{"formula": "gas-phase dissociative ionization e⁻ + Sb(SMe)3 → Sb(SMe)2⁺ + SMe + 2 e⁻", "xc": "ωB97M-V//ωB97X-D3(BJ)", "remark": "not checked against measurements", "thermochemical threshold Eth(0 K) [eV]": 9.26}
{"formula": "the gas-phase dissociative electron attachment e⁻ + LaEt2(OH) → LaEt(OH)⁻ + C2H5", "xc": "B2GP-PLYP-D3(BJ)//ωB97X-D3(BJ)", "remark": "not checked against measurements", "thermochemical threshold Eth(0 K) [eV]": 1.92}
{"formula": "gas-phase DI process e⁻ + Mn(SiH3)(CO)5 → Mn(SiH3)(CO)4⁺ + CO + 2e⁻ accompanied by isomerization of the fragment ion", "xc": "PBE0-D3(BJ)//ωB97X-D3(BJ)", "remark": "not checked against measurements", "thermochemical threshold Eth(0 K) [eV]": 9.68}
{"formula": "gas-phase dissociative electron attachment e⁻ + Cu(nacnac)(PF3) → Cu(PF3) + nacnac⁻", "case": "nacnac: N,N'-dimethyl-2,4-pentanediiminato", "xc": "B2GP-PLYP-D3(BJ)//ωB97X-D3(BJ)", "remark": "not checked against measurements", "thermochemical threshold Eth(0 K) [eV]": 3.10}